Simulation summary

PtCuSn2(010) slab (Pnnm, orthorhombic), 7.0 Å thick film / PBEsol / surface energy: 1.1 J m⁻²
chalcopyrite lithium gallium telluride(110) slab, 6.8 Å thick film / CHGNet 0.3.0 (machine-learned potential) / surface energy: 0.2 J m⁻²
tantalum nitride (TaN) (P-62m, hexagonal), (10-10) facet, 6.0 Å thick film / PBE / surface energy: 3.3 J m⁻²
titanium dioxide (TiO2) (Pnma, orthorhombic), (010) facet, 7.4 Å thick film / Buckingham (force field) / surface energy: 0.9 J m⁻² [measured: TiO2 (rutile, P42/mnm): mean surface energy 2.2 J/m² (surface enthalpy)]
tetratantalum hafnium pentacarbide (HfTa4C5) (C2/m, monoclinic), (100) facet, 9.1 Å thick film / PET-OMAD-S (machine-learned potential) / surface energy: 3.9 J m⁻²
VSi3C4(11-20) slab (P3m1, trigonal), 7.8 Å thick film / MACE-MPA-0 (machine-learned potential) / surface energy: 2.3 J m⁻²
NaCl-type lutetium nitride(001) slab, 9.4 Å thick film / MACE-MPA-0 (machine-learned potential) / surface energy: 1.1 J m⁻²
Sc2AlN3 (I4/mmm), (001) surface, 6.5 Å film / PBE / surface energy: 0.9 J m⁻²
TiTaAl4 (Amm2), (010) surface, 7.9 Å film / PBE / surface energy: 1.8 J m⁻²
scheelite-type hafnium germanate(001) slab, 7.8 Å thick film / PBEsol / surface energy: 1.1 J m⁻²
ZrCrCN(11-20) slab (P3m1, trigonal), 6.0 Å thick film / PET-OMat-S (machine-learned potential) / surface energy: 1.0 J m⁻²
NaAgClBr(11-20) slab (R3m, rhombohedral), 4.1 Å thick film / PET-OMAD-S (machine-learned potential) / surface energy: 0.2 J m⁻²
ordered CuCl0.5Br0.5(010) slab (Pmc21, orthorhombic), 19.8 Å thick film / SevenNet-0 (machine-learned potential) / surface energy: 0.0 J m⁻²
Ni2TlSe2(101) slab (I4/mmm, tetragonal), 7.3 Å thick film / PBEsol / surface energy: 0.5 J m⁻²
MgCd4Se5 (R3m), (11-20) surface, 8.7 Å film / PET-OMat-S (machine-learned potential) / surface energy: 0.3 J m⁻²
MnFePtNi(110) slab (P4mm, tetragonal), 11.4 Å thick film / r2SCAN (remark: doubtful: it includes the strain energy of another functional's geometry) / surface energy: 2.0 J m⁻²
ordered Ga0.5Al0.5Sb(010) slab (Pmc21, orthorhombic), 15.0 Å thick film / SevenNet-l3i5 (machine-learned potential) / surface energy: 0.5 J m⁻²
ordered Hg0.4Zn0.6S0.8Se0.2(010) slab (Imm2, orthorhombic), 4.0 Å thick film / PBEsol / surface energy: 0.3 J m⁻²
Fe2RhCo (P4/mmm), (110) surface, 4.1 Å film / PBEsol / surface energy: 2.3 J m⁻²
Ti5NbN6 (C2/m), (100) surface, 19.1 Å film / PBEsol / surface energy: 1.5 J m⁻²
ordered Cd0.5Zn0.5S(11-20) slab (P3m1, trigonal), 9.8 Å thick film / PBEsol / surface energy: 0.4 J m⁻²
BaCr2As2(101) slab (I4/mmm, tetragonal), 7.6 Å thick film / LDA (remark: not the ground state; doubtful: it includes the strain energy of another functional's geometry) / surface energy: 1.3 J m⁻²
wurtzite CdSe (P63mc), (11-20) surface, 6.5 Å film / BLYP+D3(BJ) / surface energy: 0.6 J m⁻²
CrCo2Al (Fm-3m), (110) surface, 4.0 Å film / PET-OMat-S (machine-learned potential) / surface energy: 2.2 J m⁻²
ordered W0.5Mo0.5Si2(100) slab (Cmmm, orthorhombic), 9.1 Å thick film / PBE / surface energy: 2.2 J m⁻²
Hf4CN (Cmmm), (010) surface, 11.4 Å film / r²SCAN+rVV10 (remark: doubtful: it includes the strain energy of another functional's geometry) / surface energy: 2.6 J m⁻²
Ruddlesden-Popper barium orthoplumbate(001) slab, 19.9 Å thick film / PBE+D3(BJ) (remark: doubtful: it includes the strain energy of another functional's geometry) / surface energy: 0.7 J m⁻²
w-boron nitride(10-10) slab, 13.3 Å thick film / non-SCC DFTB+LJ (tight binding) / surface energy: 1.2 J m⁻²
Mg2ZnO3(010) slab (Immm, orthorhombic), 6.3 Å thick film / LDA (remark: doubtful: it includes the strain energy of another functional's geometry) / surface energy: 1.2 J m⁻²
TiVSi4(010) slab (Amm2, orthorhombic), 7.0 Å thick film / PBE / surface energy: 1.8 J m⁻²
omega-phase titanium(0001) slab, 7.5 Å thick film / PBEsol (remark: doubtful: it includes the strain energy of another functional's geometry) / surface energy: 2.6 J m⁻² [measured: Ti (phase not stated): mean surface energy 1.7 J/m² (high temperature, printed temperature unit doubtful)]
Cs2SnI6 (Fm-3m), (111) surface, 13.9 Å film / PBEsol (remark: doubtful: it includes the strain energy of another functional's geometry) / surface energy: 0.1 J m⁻²